With PBEsol, we obtain for MnCsSe2 in I-4m2, No. 119 (remark: without LO-TO splitting) a highest phonon wavenumber at q = 0 (without LO–TO splitting) of 236 cm⁻¹.
With PBEsol, we obtain for NbKSe3 in R-3, No. 148 (remark: without LO-TO splitting) a highest phonon wavenumber at q = 0 (without LO–TO splitting) of 267 cm⁻¹.
Calculations on InAl3P3Sb in Pmm2 (+1.5% biaxial strain in the (001) plane) with LDA (remark: without LO-TO splitting) yield a highest phonon wavenumber at q = 0 (without LO–TO splitting) of 412 cm⁻¹.
Calculations on epsilon1-copper germanide in Pmmn, No. 59 (under biaxial strain of +2% in the (010) plane) with PBEsol (remark: without LO-TO splitting) yield a highest phonon wavenumber at q = 0 (without LO–TO splitting) of 225 cm⁻¹.
Calculations on MoV2TaP4 in Pmm2, No. 25 with PBEsol (remark: without LO-TO splitting) yield a highest phonon wavenumber at q = 0 (without LO–TO splitting) of 423 cm⁻¹.
Calculations on ZnAg2Pd2 in I4/mmm, No. 139 with HISS (remark: without LO-TO splitting) yield a highest phonon wavenumber at q = 0 (without LO–TO splitting) of 209 cm⁻¹.
Calculations on emplectite BiCuS2 (-2.4% [001] uniaxial strain) with PBEsol (remark: without LO-TO splitting) yield a highest phonon wavenumber at q = 0 (without LO–TO splitting) of 326 cm⁻¹.
With MACE-MPA-0 (machine-learned potential), we obtain for HfZrN in Pmn21 (remark: without LO-TO splitting) a highest phonon wavenumber at q = 0 (without LO–TO splitting) of 464 cm⁻¹.
With PBEsol, we obtain for AlKSi in P6_3/mmc, No. 194 (remark: without LO-TO splitting) a highest phonon wavenumber at q = 0 (without LO–TO splitting) of 444 cm⁻¹.
Calculations on Zr2HfGeO8 in C2/m, No. 12 with PET-OMAD-S (machine-learned potential) (remark: without LO-TO splitting) yield a highest phonon wavenumber at q = 0 (without LO–TO splitting) of 771 cm⁻¹.
Calculations on Pt4Nb in I4/m, No. 87 with HISS (remark: without LO-TO splitting) yield a highest phonon wavenumber at q = 0 (without LO–TO splitting) of 175 cm⁻¹.
Calculations on TiHf2O6 in P-31m with PBEsol (remark: without LO-TO splitting) yield a highest phonon wavenumber at q = 0 (without LO–TO splitting) of 733 cm⁻¹.
With r2SCAN, we obtain for PbSn3Cs4Sb4 in P3m1, No. 156 (under biaxial strain of -2.4% in the (10-10) plane) (remark: without LO-TO splitting) a highest phonon wavenumber at q = 0 (without LO–TO splitting) of 162 cm⁻¹.
With PBEsol, we obtain for BaSr5SSe3Te2 in Cm (-2.4% uniaxial strain along [100]) (remark: without LO-TO splitting) a highest phonon wavenumber at q = 0 (without LO–TO splitting) of 188 cm⁻¹.
Calculations on Pt3Co in C2/m, No. 12 (+3.6% biaxial (001) strain at constant perpendicular cell length) with MEAM (force field) (remark: without LO-TO splitting) yield a highest phonon wavenumber at q = 0 (without LO–TO splitting) of 166 cm⁻¹.
Calculations on CuRu3Ti4 in Pmmm, No. 47 with r2SCAN (remark: without LO-TO splitting) yield a highest phonon wavenumber at q = 0 (without LO–TO splitting) of 301 cm⁻¹.
Calculations on Zn2Sr3Ba in P4mm, No. 99 (+2% [001] uniaxial strain) with r2SCAN (remark: without LO-TO splitting) yield a highest phonon wavenumber at q = 0 (without LO–TO splitting) of 111 cm⁻¹.
Calculations on MoPdZn2 in P4/mmm with HSE06 (remark: without LO-TO splitting) yield a highest phonon wavenumber at q = 0 (without LO–TO splitting) of 229 cm⁻¹.
With PBEsol, we obtain for L10 FeNi in P4/mmm, No. 123 (+1.5% biaxial (110) strain at constant perpendicular cell length) (remark: without LO-TO splitting) a highest phonon wavenumber at q = 0 (without LO–TO splitting) of 282 cm⁻¹.
Calculations on SrMgC2O6 in R-3 with r2SCAN (remark: without LO-TO splitting) yield a highest phonon wavenumber at q = 0 (without LO–TO splitting) of 1454 cm⁻¹.
With PBEsol, we obtain for CdZn3GeO6 in R3m (remark: without LO-TO splitting) a highest phonon wavenumber at q = 0 (without LO–TO splitting) of 581 cm⁻¹.
Calculations on La4Cu3Ge in Pmm2 (+2.4% biaxial strain in the (001) plane, other dimensions held) with PBEsol (remark: without LO-TO splitting) yield a highest phonon wavenumber at q = 0 (without LO–TO splitting) of 159 cm⁻¹.
Calculations on Hf2CuPd in Fm-3m with LDA (remark: without LO-TO splitting) yield a highest phonon wavenumber at q = 0 (without LO–TO splitting) of 152 cm⁻¹.
With r2SCAN, we obtain for Hg5CdS2Te4 in P3m1, No. 156 (remark: without LO-TO splitting) a highest phonon wavenumber at q = 0 (without LO–TO splitting) of 258 cm⁻¹.
With r2SCAN, we obtain for BiSO3F in P2_1/m, No. 11 (remark: without LO-TO splitting) a highest phonon wavenumber at q = 0 (without LO–TO splitting) of 953 cm⁻¹.
Calculations on Ti2Zr2GeSi in P4mm, No. 99 (under biaxial strain of +2% in the (001) plane) with PBEsol (remark: without LO-TO splitting) yield a highest phonon wavenumber at q = 0 (without LO–TO splitting) of 342 cm⁻¹.
With PBEsol, we obtain for MgScIrCu in F-43m (remark: without LO-TO splitting) a highest phonon wavenumber at q = 0 (without LO–TO splitting) of 303 cm⁻¹.
Calculations on ZnK2Cs2P2 in R-3m, No. 166 (+1.5% biaxial (11-20) strain at constant perpendicular cell length) with PBEsol (remark: without LO-TO splitting) yield a highest phonon wavenumber at q = 0 (without LO–TO splitting) of 400 cm⁻¹.
Calculations on Pb2Ge2STe3 in R3m, No. 160 (under biaxial strain of +2.4% in the (0001) plane) with HSE06 (remark: without LO-TO splitting) yield a highest phonon wavenumber at q = 0 (without LO–TO splitting) of 195 cm⁻¹.
Calculations on LaBaNO in R3m, No. 160 (under biaxial strain of +0.5% in the (10-10) plane) with PBEsol (remark: without LO-TO splitting) yield a highest phonon wavenumber at q = 0 (without LO–TO splitting) of 445 cm⁻¹.
With r2SCAN, we obtain for AlCd2AgSe4 in I-4, No. 82 (pressure: 2 GPa) (remark: without LO-TO splitting) a highest phonon wavenumber at q = 0 (without LO–TO splitting) of 365 cm⁻¹.
With PET-OMat-S+D3(BJ) (machine-learned potential), we obtain for AlIn3Sb4 in Pm, No. 6 (constrained to the Ga3AlSb4 lattice) (remark: without LO-TO splitting) a highest phonon wavenumber at q = 0 (without LO–TO splitting) of 376 cm⁻¹.